{"formula": "clean copper (111) surface", "case": "reaction SiMe2Cl2 → SiC2H6Cl* + Cl* (SiMe2Cl2 = dichlorodimethylsilane), 0.88 nm² supercell", "xc": "RPBE//r²SCAN+rVV10", "remark": "r2SCAN+rVV10 missed its lab check on barriers", "reaction barrier from the adsorbed state [eV]": 1.32, "transition-state energy relative to the separated reactants [eV]": 1.73}
{"formula": "bare TiN(100)", "case": "reaction [C4H4N]* + Mo(CO)6 → [C4H4N]Mo(CO)5* + CO at a full inhibitor layer of pyrrole (bound by pyrrole → C4H4N* + ½ H2; 3.9 per nm²), 1.78 nm² cell, gas at 10 Pa", "xc": "transition-state theory on rev-vdW-DF2//r²SCAN+rVV10", "remark": "not checked against measurements; an unconfirmed saddle; with estimated vibrations", "k_B T² d ln k/dT for the reaction from the adsorbed state at 250 °C [eV]": 1.27, "log10 of the surface reaction rate constant relative to the adsorbed state, k in s⁻¹, T = 250 °C": 0.9, "log10 of the reactive uptake coefficient at 250 °C": -14.8}
{"formula": "(001)-oriented monoclinic HfO₂ with an aminated surface of 3.8 NH₂ bridges and 3.8 OH bridges per nm²", "case": "MoO2Cl2 adsorbed on a full inhibitor layer of aniline (bound by aniline + NH2* → C6H6N* + NH3; 3.8 per nm²), less one molecule per cell,, 1.06 nm² supercell", "xc": "r²SCAN+rVV10", "remark": "not checked against measurements; the slab has a lower form", "non-dissociative adsorption energy (negative if bound) [eV]": -1.58}
{"formula": "model native oxide of Mo: a-MoO₃, 4.1 OH nm⁻²", "case": "reaction [C2H3O2]* + MoO2Cl2 → Cl* + [C2H3O2]MoO2Cl* at a full inhibitor layer of acetic acid (bound by AcOH + OH* → C2H3O2* + H2O; 4.1 per nm²), less one molecule per cell,, 1.46 nm² supercell", "xc": "rev-vdW-DF2//r²SCAN+rVV10", "remark": "not checked against measurements; a structure isn't fully relaxed; one patch of a glass that a learned potential made; the reference layer relaxed to a lower form", "E(adsorbed products) − E(separated reactants) [eV]": -0.64}